According to HSE06 + transition-state theory with a kT/h prefactor, a Ga dangling bond with two As and one O back-bond near the Al<sub>2</sub>O<sub>3</sub>/cation-terminated In<sub>0.5</sub>Ga<sub>0.5</sub>As(001) interface (0.5 Å into the In0.5Ga0.5As from interface 2, the lower cation-terminated (001) face of In0.5Ga0.5As against Al2O3, total charge 0, reaction: Ga• + H2S → Ga-SH + H) (remark: one path at one site in one model; the dangling bond's spin starts on another atom; the released atom ends up bonded, not free; not checked against measurements) has a log10 of the forward rate constant (s⁻¹) from the ZPE-corrected barrier at 125 °C of 2.2 and a log10 of the forward rate constant (s⁻¹) from the ZPE-corrected barrier at 400 °C of 6.8. According to RPBE + transition-state theory with a kT/h prefactor, a non-defective Si–O bond near the monoclinic HfO<sub>2</sub>(001)/amorphous SiO<sub>2</sub> interface (0.6 Å into the amorphous SiO2 from interface 1, total charge 0, reaction: Si-O + a free H atom → Si• + H-O) (remark: one path at one site in one model; the bonds that change differ from those named; not checked against measurements) has a log10 of the forward rate constant (s⁻¹) from the ZPE-corrected barrier at 125 °C of 3.6, a log10 of the forward rate constant (s⁻¹) from the ZPE-corrected barrier at 400 °C of 7.6, a base-10 logarithm of the reverse rate constant (s⁻¹) including zero-point energy at 125 °C of 5.2 and a base-10 logarithm of the reverse rate constant (s⁻¹) including zero-point energy at 400 °C of 8.6. At the RPBE + transition-state theory with a kT/h prefactor level, a Si dangling bond (backed by two Si and one Ge, a model of the Pb1 centre) near the interface of SiO<sub>2</sub> on fully strained Si<sub>0.5</sub>Ge<sub>0.5</sub>(001) (a<sub>∥</sub> = a_Si) (1.0 Å into the Si0.5Ge0.5 from interface 1, total charge 0, reaction: Si• + H2O → Si-OH + H) (remark: one path at one site in one model; the released atom ends up bonded, not free; an end point may not be fully relaxed; not checked against measurements) shows a log10 of the forward rate constant (s⁻¹) from the ZPE-corrected barrier at 125 °C of -7.7 and a log10 of the forward rate constant (s⁻¹) from the ZPE-corrected barrier at 400 °C of 0.9. At the HISS + transition-state theory with a kT/h prefactor level, missing O atom near the interface of an Al<sub>2</sub>O<sub>3</sub> film on Al<sub>0.25</sub>Ga<sub>0.75</sub>N(0001) (1.7 Å into the amorphous Al2O3 from interface 2, the N face, (000-1), of Al0.25Ga0.75N against Al2O3, total charge +1, reaction: H in the O vacancy → the vacancy + H on a nearby anion) (remark: one path at one site in one model; a higher saddle may be missing; not checked against measurements) shows a log10 of the forward rate constant (s⁻¹) from the ZPE-corrected barrier at 125 °C of -29.5 and a log10 of the forward rate constant (s⁻¹) from the ZPE-corrected barrier at 400 °C of -11.9. At the r2SCAN + transition-state theory with a kT/h prefactor level, a regular Si-Si bond near the interface of SiO2 on Si(001) (model 3) (1.6 Å into the Si from interface 1, total charge 0, reaction: Si-Si + HCl → Si-Cl + H-Si) (remark: one path at one site in one model; more than one step, with one saddle converged; not checked against measurements) shows a log10 of the forward rate constant (s⁻¹) from the ZPE-corrected barrier at 125 °C of -3.6, a log10 of the forward rate constant (s⁻¹) from the ZPE-corrected barrier at 400 °C of 3.4, a base-10 logarithm of the reverse rate constant (s⁻¹) including zero-point energy at 125 °C of 2.6 and a base-10 logarithm of the reverse rate constant (s⁻¹) including zero-point energy at 400 °C of 7.0. At the HSE06 + transition-state theory with a kT/h prefactor level, an undercoordinated Si atom with two Si neighbours and one O neighbour near the interface of a La-doped HfO<sub>2</sub>/SiO<sub>2</sub> stack on Si(001) (0.5 Å into the Si from interface 1, the upper (001) face of Si against SiO2, total charge 0, reaction: Si-H → bare Si + H in a nearby bond) (remark: one path at one site in one model; this method missed its lab check) shows a log10 of the forward rate constant (s⁻¹) from the ZPE-corrected barrier at 125 °C of -23.5, a log10 of the forward rate constant (s⁻¹) from the ZPE-corrected barrier at 400 °C of -8.4, a base-10 logarithm of the reverse rate constant (s⁻¹) including zero-point energy at 125 °C of 5.8 and a base-10 logarithm of the reverse rate constant (s⁻¹) including zero-point energy at 400 °C of 8.9. At the r2SCAN+rVV10 + transition-state theory with a kT/h prefactor level, V_O near the amorphous-Al<sub>2</sub>O<sub>3</sub>/SnO(001) interface (2.7 Å into the SnO from interface 1, total charge 0, reaction: the O vacancy + H2 → 2 H on its cations) (remark: one path at one site in one model; not checked against measurements) shows a log10 of the forward rate constant (s⁻¹) from the ZPE-corrected barrier at 125 °C of 0.5, a log10 of the forward rate constant (s⁻¹) from the ZPE-corrected barrier at 400 °C of 5.8, a base-10 logarithm of the reverse rate constant (s⁻¹) including zero-point energy at 125 °C of 1.7 and a base-10 logarithm of the reverse rate constant (s⁻¹) including zero-point energy at 400 °C of 6.5. According to r2SCAN + transition-state theory with a kT/h prefactor, a Si DB backed by three O atoms near the Si<sub>0.75</sub>Ge<sub>0.25</sub>(110)/SiO<sub>2</sub> interface, Si<sub>0.75</sub>Ge<sub>0.25</sub> strained to Si (4.3 Å into the amorphous SiO2 from interface 2, total charge 0, reaction: Si-H + HCl → Si-Cl + H2) (remark: one path at one site in one model; the reactants have a lower arrangement; not checked against measurements) has a log10 of the forward rate constant (s⁻¹) from the ZPE-corrected barrier at 125 °C of 1.4 and a log10 of the forward rate constant (s⁻¹) from the ZPE-corrected barrier at 400 °C of 6.3.